DFT results

At the r2SCAN meta-GGA level, RbO (Immm) shows a cell volume per atom of 22.2 Å3/atom.